DFT results

compound, symmetry, case, functional, remark, result
Sr₃ZrTiRuO₉, Amm2, -, r²SCAN, -, magnetic moment per atom 0.13 Bohr magnetons per atom
CrMg₂AuN, P4/mmm, -, HSE, not the ground state; doubtful: it includes the strain energy of another functional's geometry, formation energy per atom -0.46 eV per atom
Mg₄Rh₂IrAu, R3̄m, -, SevenNet-0 (machine-learned potential), -, formation energy per atom -0.48 eV per atom
MoIr, Pmma, on the lattice of NbIr, GGA-PBEsol, doubtful: two programs disagree under PBEsol, real refractive index (589 nm) 4.088; k (589 nm) 4.148; k (193 nm) 2.319
C₁₁H₈BrN₃O, P1̄, at 3 GPa, RS-DDH, -, calculated band gap 3.93 eV
MgGeZnSe₃, P3m1, at 1.5 GPa, r2SCANh, -, calculated band gap 0.59 eV
W5S8, C2/m, -, GGA-PBEsol, -, formation energy per atom -0.61 eV per atom
CaCoGa₆, P4/mmm, -, GGA-PBEsol, -, mean atomic volume 17.6 Å³/atom